Simulation summary

crystal & space group & system & theory & remark & result \\
\hline
wurtzite gallium nitride & - & Sb$_{\mathrm{Ga}}$ center, neutral, 1e20 defects/cm³ & r2SCAN + T-matrix and Boltzmann transport & this method missed its lab check & mean phonon-defect scattering rate from the mass change alone (1 THz) 0.027 ns⁻¹; mean phonon-defect scattering rate from the mass change alone (1.5 THz) 0.15 ns⁻¹; mean phonon-defect scattering rate from the mass change alone (2 THz) 0.58 ns⁻¹; mean phonon-defect scattering rate from the mass change alone (3 THz) 5.7 ns⁻¹; mean phonon-defect scattering rate from the mass change alone (4 THz) 45 ns⁻¹; mean phonon-defect scattering rate from the mass change alone (6 THz) 22 ns⁻¹ \\
3C-SiC & F-43m & In on Si's site, charge -1, no free-carrier scattering, 1e20 defects/cm³ & PBEsol (partly with r2SCAN force constants) + T-matrix and Boltzmann transport & the same calculation in r2SCAN missed its lab check on dopants that give free carriers; from a small supercell, whose images affect the defect strongly & mean phonon-defect scattering rate from the mass change alone (2 THz) 0.95 ns⁻¹; mean phonon-defect scattering rate from the mass change alone (3 THz) 7.9 ns⁻¹; mean phonon-defect scattering rate from the mass change alone (4 THz) 62 ns⁻¹; mean phonon-defect scattering rate from the mass change alone (6 THz) 250 ns⁻¹; mean phonon-defect scattering rate from the mass change alone (8 THz) 76 ns⁻¹; mean phonon-defect scattering rate from the mass change alone (12 THz) 62 ns⁻¹ \\